compound  case  functional  remark  ΔEB(Zn 1s, initial state) with respect to the pristine-film Zn average [eV]  Zn 1s binding energy shift without final-state effects, relative to the same atom in the absence of the defect [eV]
low-density non-crystalline InGaZnO4 (mass density 4.75 g/cm³)  Zn atom (bonded to 4 O; 2.68 Å from the defect) at an O vacancy holding two H (charge +2; as one H on metal and a hydroxyl; the missing O was bonded to 2 In and 1 Zn; nearest metals In at 2.0 Å, Zn at 2.5 Å, Zn at 2.8 Å, Zn at 3.7 Å and Ga at 4.0 Å)  r2SCAN meta-GGA  not checked against measurements; a learned potential made the glass; includes a lasting rearrangement of the glass; without the cell's charged background, about 0.2 eV higher per unit of positive charge; with the core hole its sign may differ  0.46  -0.18